According to r²SCAN on HSE06 geometries, As incorporated on the Al sublattice in sapphire (alumina) (charge +1, spin 1/2, about C3 symmetry, nucleus: Al with 6 O at 1.82 to 1.99 Å, 2.86 Å from the atom with the most spin, mean of 3 alike) (remark: this charge is never the stable one; the isotropic part lacks core polarization) has an isotropic ²⁷Al HFCC of -4.86 MHz and a ²⁷Al dipolar hyperfine coupling b (A_∥ = a_iso + 2b) of 0.41 MHz.

According to PBEsol on HSE06 geometries, C on Al's site in wurtzite AlN (P63mc) (charge 0, spin 1/2, about Cs symmetry, nucleus: Al with 4 N at 1.87 to 1.94 Å, 2.62 Å from the atom with the most spin, mean of 2 alike) (remark: the isotropic part lacks core polarization) has an isotropic ²⁷Al HFCC of 42.6 MHz and a ²⁷Al dipolar hyperfine coupling b (A_∥ = a_iso + 2b) of 2.26 MHz.

At the HSE06 level, Al incorporated on the Ti sublattice in rutile (titanium dioxide) (charge +1, spin 1, about Cs symmetry, nucleus: Al with 6 O at 1.87 to 1.95 Å, part of the defect, 1.95 Å from the atom with the most spin) (remark: the isotropic part lacks core polarization) shows an isotropic ²⁷Al HFCC of -19.3 MHz and a ²⁷Al dipolar hyperfine coupling b (A_∥ = a_iso + 2b) of -0.58 MHz.

At the HSE06 level, an O vacancy neighboring Al incorporated on the Si sublattice in sinoite (disilicon dinitride oxide) (charge 0, spin 1/2, about C1 symmetry, nucleus: Al with 3 N at 1.79 to 1.80 Å, part of the defect, 3.14 Å from the atom with the most spin) (remark: this charge is never the stable one; the isotropic part lacks core polarization) shows an isotropic ²⁷Al HFCC of 66.6 MHz and a ²⁷Al dipolar hyperfine coupling b (A_∥ = a_iso + 2b) of 12.0 MHz.